Formula & Symmetry & Case & measured & Theory & Calculated bandgap [eV] \\
\hline
ZrRu2Sn & Fm-3m & - & - & DFT-LDA & 0.0 \\
tetragonal Cs$_2$TeCl$_4$IBr & No. 107 & - & - & RS-DDH & 3.5 \\
LiNbO3-type MgTiO3 & R3c & - & MgTiO3 (geikielite, R-3): band gap = 3.7 eV & SOGGA11-X & 7.3 \\
InAl2B2N5 & Imm2 & +1.5% uniaxial strain along [001] & - & DFT-LDA & 2.0 \\